DFT results

At the PBEsol level, boundary diffusion of Ru in fcc Rh along the Σ11 (113)[1-10] symmetric tilt boundary (remark: the same calculation in r2SCAN missed its lab check) shows a relative energy of substitutional Ru, referenced to the most stable Ru state there of 0.00 eV.
According to PBEsol, ruthenium diffusion along the CSL heterointerface of Rh(111) and Al-terminated α-phase Al2O3(0001) (commensurate 3:1 interface supercell, rotated 30°, Al2O3 strained -2.2%/-2.2%) (remark: the same calculation in r2SCAN missed its lab check; an idealized interface; the cell's two interfaces act on each other across the thin layer) has a relative energy of substitutional Ru, referenced to the most stable Ru state there of 0.00 eV.